Simulation summary

[r2SCAN] Ca6SnO8 (#225): vibrational contribution to the free energy at 50 K = 58 meV atom⁻¹, vibrational contribution to the free energy at 100 K = 57 meV atom⁻¹, vibrational contribution to the free energy at 200 K = 49 meV atom⁻¹, vibrational contribution to the free energy at 298 K = 32 meV atom⁻¹, vibrational contribution to the free energy at 600 K = -56 meV atom⁻¹, vibrational contribution to the free energy at 1000 K = -229 meV atom⁻¹
[r2SCAN+rVV10] MgRu2O8 (#1): vibrational contribution to the free energy at 50 K = 69 meV atom⁻¹, vibrational contribution to the free energy at 100 K = 66 meV atom⁻¹, vibrational contribution to the free energy at 200 K = 52 meV atom⁻¹, vibrational contribution to the free energy at 298 K = 30 meV atom⁻¹, vibrational contribution to the free energy at 600 K = -72 meV atom⁻¹, vibrational contribution to the free energy at 1000 K = -260 meV atom⁻¹
[r2SCAN] MgZnZrO4 (Imma): vibrational contribution to the free energy at 50 K = 66 meV atom⁻¹, vibrational contribution to the free energy at 100 K = 64 meV atom⁻¹, vibrational contribution to the free energy at 200 K = 57 meV atom⁻¹, vibrational contribution to the free energy at 298 K = 41 meV atom⁻¹, vibrational contribution to the free energy at 600 K = -41 meV atom⁻¹, vibrational contribution to the free energy at 1000 K = -207 meV atom⁻¹
[r2SCAN] BaZn(BO3)F (#174): vibrational contribution to the free energy at 50 K = 75 meV atom⁻¹, vibrational contribution to the free energy at 100 K = 73 meV atom⁻¹, vibrational contribution to the free energy at 200 K = 60 meV atom⁻¹, vibrational contribution to the free energy at 298 K = 40 meV atom⁻¹, vibrational contribution to the free energy at 600 K = -56 meV atom⁻¹, vibrational contribution to the free energy at 1000 K = -237 meV atom⁻¹
[r2SCAN+U] NaLaCoWO6 (#4): vibrational contribution to the free energy at 50 K = 60 meV atom⁻¹, vibrational contribution to the free energy at 100 K = 58 meV atom⁻¹, vibrational contribution to the free energy at 200 K = 47 meV atom⁻¹, vibrational contribution to the free energy at 298 K = 28 meV atom⁻¹, vibrational contribution to the free energy at 600 K = -68 meV atom⁻¹, vibrational contribution to the free energy at 1000 K = -252 meV atom⁻¹
[r2SCAN] NbSbO5 (#15): vibrational contribution to the free energy at 50 K = 74 meV atom⁻¹, vibrational contribution to the free energy at 100 K = 72 meV atom⁻¹, vibrational contribution to the free energy at 200 K = 64 meV atom⁻¹, vibrational contribution to the free energy at 298 K = 49 meV atom⁻¹, vibrational contribution to the free energy at 600 K = -31 meV atom⁻¹, vibrational contribution to the free energy at 1000 K = -193 meV atom⁻¹
[r2SCAN] scandium niobate (#30): vibrational contribution to the free energy at 50 K = 71 meV atom⁻¹, vibrational contribution to the free energy at 100 K = 70 meV atom⁻¹, vibrational contribution to the free energy at 200 K = 63 meV atom⁻¹, vibrational contribution to the free energy at 298 K = 48 meV atom⁻¹, vibrational contribution to the free energy at 600 K = -30 meV atom⁻¹, vibrational contribution to the free energy at 1000 K = -189 meV atom⁻¹
[r2SCAN] TiW7 (P4/mmm): vibrational contribution to the free energy at 50 K = 33 meV atom⁻¹, vibrational contribution to the free energy at 100 K = 30 meV atom⁻¹, vibrational contribution to the free energy at 200 K = 14 meV atom⁻¹, vibrational contribution to the free energy at 298 K = -13 meV atom⁻¹, vibrational contribution to the free energy at 600 K = -139 meV atom⁻¹, vibrational contribution to the free energy at 1000 K = -365 meV atom⁻¹
[r2SCAN+rVV10] CrNbSe4S (#11): vibrational contribution to the free energy at 50 K = 34 meV atom⁻¹, vibrational contribution to the free energy at 100 K = 31 meV atom⁻¹, vibrational contribution to the free energy at 200 K = 14 meV atom⁻¹, vibrational contribution to the free energy at 298 K = -14 meV atom⁻¹, vibrational contribution to the free energy at 600 K = -140 meV atom⁻¹, vibrational contribution to the free energy at 1000 K = -368 meV atom⁻¹
[r2SCAN] PrHg (Pm-3m): vibrational contribution to the free energy at 50 K = 9 meV atom⁻¹, vibrational contribution to the free energy at 100 K = -2 meV atom⁻¹, vibrational contribution to the free energy at 200 K = -42 meV atom⁻¹, vibrational contribution to the free energy at 298 K = -94 meV atom⁻¹, vibrational contribution to the free energy at 600 K = -298 meV atom⁻¹, vibrational contribution to the free energy at 1000 K = -630 meV atom⁻¹
[r2SCAN] KMgBO3 (#198): vibrational contribution to the free energy at 50 K = 86 meV atom⁻¹, vibrational contribution to the free energy at 100 K = 85 meV atom⁻¹, vibrational contribution to the free energy at 200 K = 76 meV atom⁻¹, vibrational contribution to the free energy at 298 K = 60 meV atom⁻¹, vibrational contribution to the free energy at 600 K = -22 meV atom⁻¹, vibrational contribution to the free energy at 1000 K = -182 meV atom⁻¹
[r2SCAN] tetragonal lanthanum iron arsenide oxide: vibrational contribution to the free energy at 50 K = 39 meV atom⁻¹, vibrational contribution to the free energy at 100 K = 36 meV atom⁻¹, vibrational contribution to the free energy at 200 K = 20 meV atom⁻¹, vibrational contribution to the free energy at 298 K = -7 meV atom⁻¹, vibrational contribution to the free energy at 600 K = -128 meV atom⁻¹, vibrational contribution to the free energy at 1000 K = -348 meV atom⁻¹
[r2SCAN+rVV10] AuAlSe2 (#72): vibrational contribution to the free energy at 50 K = 31 meV atom⁻¹, vibrational contribution to the free energy at 100 K = 25 meV atom⁻¹, vibrational contribution to the free energy at 200 K = 1 meV atom⁻¹, vibrational contribution to the free energy at 298 K = -33 meV atom⁻¹, vibrational contribution to the free energy at 600 K = -180 meV atom⁻¹, vibrational contribution to the free energy at 1000 K = -434 meV atom⁻¹
[r2SCAN] Ba2YVO6 (Fm-3m): vibrational contribution to the free energy at 50 K = 53 meV atom⁻¹, vibrational contribution to the free energy at 100 K = 50 meV atom⁻¹, vibrational contribution to the free energy at 200 K = 38 meV atom⁻¹, vibrational contribution to the free energy at 298 K = 16 meV atom⁻¹, vibrational contribution to the free energy at 600 K = -88 meV atom⁻¹, vibrational contribution to the free energy at 1000 K = -283 meV atom⁻¹
[r2SCAN+rVV10] sodium diselenide (#194): vibrational contribution to the free energy at 50 K = 24 meV atom⁻¹, vibrational contribution to the free energy at 100 K = 18 meV atom⁻¹, vibrational contribution to the free energy at 200 K = -6 meV atom⁻¹, vibrational contribution to the free energy at 298 K = -41 meV atom⁻¹, vibrational contribution to the free energy at 600 K = -194 meV atom⁻¹, vibrational contribution to the free energy at 1000 K = -456 meV atom⁻¹
[r2SCAN] LiYSeS (#160): vibrational contribution to the free energy at 50 K = 31 meV atom⁻¹, vibrational contribution to the free energy at 100 K = 28 meV atom⁻¹, vibrational contribution to the free energy at 200 K = 10 meV atom⁻¹, vibrational contribution to the free energy at 298 K = -19 meV atom⁻¹, vibrational contribution to the free energy at 600 K = -149 meV atom⁻¹, vibrational contribution to the free energy at 1000 K = -383 meV atom⁻¹
[r2SCAN+rVV10] Ag2InAlTe4 (#82): vibrational contribution to the free energy at 50 K = 21 meV atom⁻¹, vibrational contribution to the free energy at 100 K = 13 meV atom⁻¹, vibrational contribution to the free energy at 200 K = -17 meV atom⁻¹, vibrational contribution to the free energy at 298 K = -58 meV atom⁻¹, vibrational contribution to the free energy at 600 K = -227 meV atom⁻¹, vibrational contribution to the free energy at 1000 K = -511 meV atom⁻¹
[r2SCAN] Y3TaO7 (#2): vibrational contribution to the free energy at 50 K = 62 meV atom⁻¹, vibrational contribution to the free energy at 100 K = 61 meV atom⁻¹, vibrational contribution to the free energy at 200 K = 51 meV atom⁻¹, vibrational contribution to the free energy at 298 K = 34 meV atom⁻¹, vibrational contribution to the free energy at 600 K = -56 meV atom⁻¹, vibrational contribution to the free energy at 1000 K = -232 meV atom⁻¹
[r2SCAN] Zn4B2S6O25 (#147): vibrational contribution to the free energy at 50 K = 100 meV atom⁻¹, vibrational contribution to the free energy at 100 K = 98 meV atom⁻¹, vibrational contribution to the free energy at 200 K = 90 meV atom⁻¹, vibrational contribution to the free energy at 298 K = 76 meV atom⁻¹, vibrational contribution to the free energy at 600 K = 4 meV atom⁻¹, vibrational contribution to the free energy at 1000 K = -141 meV atom⁻¹
[r2SCAN] stillwellite-type PrGeBO5 (P31): vibrational contribution to the free energy at 50 K = 87 meV atom⁻¹, vibrational contribution to the free energy at 100 K = 86 meV atom⁻¹, vibrational contribution to the free energy at 200 K = 78 meV atom⁻¹, vibrational contribution to the free energy at 298 K = 64 meV atom⁻¹, vibrational contribution to the free energy at 600 K = -11 meV atom⁻¹, vibrational contribution to the free energy at 1000 K = -163 meV atom⁻¹
[r2SCAN] La2Ta3O8S2 (#58): vibrational contribution to the free energy at 50 K = 59 meV atom⁻¹, vibrational contribution to the free energy at 100 K = 57 meV atom⁻¹, vibrational contribution to the free energy at 200 K = 46 meV atom⁻¹, vibrational contribution to the free energy at 298 K = 26 meV atom⁻¹, vibrational contribution to the free energy at 600 K = -71 meV atom⁻¹, vibrational contribution to the free energy at 1000 K = -256 meV atom⁻¹
[r2SCAN] Ag2SiP2 (#122): vibrational contribution to the free energy at 50 K = 40 meV atom⁻¹, vibrational contribution to the free energy at 100 K = 35 meV atom⁻¹, vibrational contribution to the free energy at 200 K = 15 meV atom⁻¹, vibrational contribution to the free energy at 298 K = -15 meV atom⁻¹, vibrational contribution to the free energy at 600 K = -147 meV atom⁻¹, vibrational contribution to the free energy at 1000 K = -379 meV atom⁻¹
[r2SCAN] Sm3CuSiS7 (#173): vibrational contribution to the free energy at 50 K = 40 meV atom⁻¹, vibrational contribution to the free energy at 100 K = 37 meV atom⁻¹, vibrational contribution to the free energy at 200 K = 22 meV atom⁻¹, vibrational contribution to the free energy at 298 K = -4 meV atom⁻¹, vibrational contribution to the free energy at 600 K = -124 meV atom⁻¹, vibrational contribution to the free energy at 1000 K = -341 meV atom⁻¹
[r2SCAN+rVV10] Bi8Te9 (#166): vibrational contribution to the free energy at 50 K = 13 meV atom⁻¹, vibrational contribution to the free energy at 100 K = 3 meV atom⁻¹, vibrational contribution to the free energy at 200 K = -32 meV atom⁻¹, vibrational contribution to the free energy at 298 K = -80 meV atom⁻¹, vibrational contribution to the free energy at 600 K = -269 meV atom⁻¹, vibrational contribution to the free energy at 1000 K = -581 meV atom⁻¹
[r2SCAN+rVV10] Ba2Cu2Te2S (#12): vibrational contribution to the free energy at 50 K = 19 meV atom⁻¹, vibrational contribution to the free energy at 100 K = 12 meV atom⁻¹, vibrational contribution to the free energy at 200 K = -18 meV atom⁻¹, vibrational contribution to the free energy at 298 K = -58 meV atom⁻¹, vibrational contribution to the free energy at 600 K = -228 meV atom⁻¹, vibrational contribution to the free energy at 1000 K = -513 meV atom⁻¹
[r2SCAN+U] SrFe(PO4)F2 (#14): vibrational contribution to the free energy at 50 K = 75 meV atom⁻¹, vibrational contribution to the free energy at 100 K = 73 meV atom⁻¹, vibrational contribution to the free energy at 200 K = 63 meV atom⁻¹, vibrational contribution to the free energy at 298 K = 46 meV atom⁻¹, vibrational contribution to the free energy at 600 K = -41 meV atom⁻¹, vibrational contribution to the free energy at 1000 K = -210 meV atom⁻¹
[r2SCAN+rVV10] KLaGeS4 (P21): vibrational contribution to the free energy at 50 K = 34 meV atom⁻¹, vibrational contribution to the free energy at 100 K = 30 meV atom⁻¹, vibrational contribution to the free energy at 200 K = 11 meV atom⁻¹, vibrational contribution to the free energy at 298 K = -19 meV atom⁻¹, vibrational contribution to the free energy at 600 K = -152 meV atom⁻¹, vibrational contribution to the free energy at 1000 K = -388 meV atom⁻¹
[r2SCAN+rVV10] Ba3GdInS6 (#167): vibrational contribution to the free energy at 50 K = 29 meV atom⁻¹, vibrational contribution to the free energy at 100 K = 24 meV atom⁻¹, vibrational contribution to the free energy at 200 K = 3 meV atom⁻¹, vibrational contribution to the free energy at 298 K = -28 meV atom⁻¹, vibrational contribution to the free energy at 600 K = -169 meV atom⁻¹, vibrational contribution to the free energy at 1000 K = -415 meV atom⁻¹
[r2SCAN+U+rVV10] chromium(III) oxychloride (#59): vibrational contribution to the free energy at 50 K = 62 meV atom⁻¹, vibrational contribution to the free energy at 100 K = 61 meV atom⁻¹, vibrational contribution to the free energy at 200 K = 52 meV atom⁻¹, vibrational contribution to the free energy at 298 K = 35 meV atom⁻¹, vibrational contribution to the free energy at 600 K = -53 meV atom⁻¹, vibrational contribution to the free energy at 1000 K = -226 meV atom⁻¹
[r2SCAN+rVV10] CdInPS (#160): vibrational contribution to the free energy at 50 K = 34 meV atom⁻¹, vibrational contribution to the free energy at 100 K = 30 meV atom⁻¹, vibrational contribution to the free energy at 200 K = 9 meV atom⁻¹, vibrational contribution to the free energy at 298 K = -21 meV atom⁻¹, vibrational contribution to the free energy at 600 K = -156 meV atom⁻¹, vibrational contribution to the free energy at 1000 K = -395 meV atom⁻¹
[r2SCAN+rVV10] Rb2CuBr3 (#62): vibrational contribution to the free energy at 50 K = 14 meV atom⁻¹, vibrational contribution to the free energy at 100 K = 6 meV atom⁻¹, vibrational contribution to the free energy at 200 K = -28 meV atom⁻¹, vibrational contribution to the free energy at 298 K = -73 meV atom⁻¹, vibrational contribution to the free energy at 600 K = -256 meV atom⁻¹, vibrational contribution to the free energy at 1000 K = -559 meV atom⁻¹
[r2SCAN] MnCoGe (#156): vibrational contribution to the free energy at 50 K = 34 meV atom⁻¹, vibrational contribution to the free energy at 100 K = 31 meV atom⁻¹, vibrational contribution to the free energy at 200 K = 14 meV atom⁻¹, vibrational contribution to the free energy at 298 K = -13 meV atom⁻¹, vibrational contribution to the free energy at 600 K = -139 meV atom⁻¹, vibrational contribution to the free energy at 1000 K = -366 meV atom⁻¹